Formula & System & Theory & Remark & A_iso(⁶⁹Ga) [MHz] & Smallest-magnitude principal value of the ⁶⁹Ga hyperfine tensor [MHz] & Principal ⁶⁹Ga HFCC (middle in magnitude) [MHz] & Largest-magnitude principal component of the gallium-69 hyperfine interaction [MHz] \\
\hline
amorphous gallium zinc oxide with an atomic Ga:Zn ratio of 1:1 & Ga atom (neighbours O at 1.82, 1.82, 1.86 and 1.91 Å; nearest metal Zn at 3.08 Å; 4.43 Å from the defect) at an O vacancy (charge +1; the missing O was bonded to 2 Ga and 1 Zn; nearest metals Ga at 1.6 Å, Ga at 2.0 Å, Zn at 2.4 Å, Zn at 3.1 Å and Zn at 3.2 Å) & HSE06 on r2SCAN geometries & not checked against measurements; a learned potential made the glass; this method's Ga and In couplings were 30 to 70% too small in two measured radicals; the isotropic part lacks core polarization; this form is never the stable one in HSE06 & 34.3 & 31.9 & 32.3 & 38.6 \\
amorphous gallium zinc oxide with an atomic Ga:Zn ratio of 2:1 & Ga atom (neighbours O at 1.81, 1.83, 1.84 and 1.89 Å; nearest metal Ga at 3.01 Å; 4.98 Å from the defect) at an O vacancy holding one H (charge 0; as H on metal; the missing O was bonded to 2 Ga and 1 Zn; nearest metals Ga at 1.7 Å, Ga at 1.9 Å, Zn at 2.0 Å, Zn at 3.1 Å and Ga at 3.3 Å) & r2SCAN & not checked against measurements; a learned potential made the glass; it may ionize in a larger cell; this method's Ga and In couplings were 30 to 70% too small in two measured radicals; the isotropic part lacks core polarization; this form is never the stable one in HSE06 & 185 & 181 & 181 & 193 \\